interstitial O atom close to the interface of a-Al2O3 with bixbyite-type In2O3(001), 0.0 Å into the amorphous Al2O3 from interface 2, bonded to 2 Al + 1 O at charge +2, bonded to 4 In at charge -2 by HSE06 (remark: one site in one model; a metastable level; this method missed its lab check; includes rebonding) -> vertical level above valence band of bixbyite In2O3 (charge +1 to 0) 3.28 eV, E_rel (q: +1 → 0, after the vertical transition) 2.22 eV, 1D configuration coordinate offset ΔQ, charge states +1/0 10.9 amu^½ Å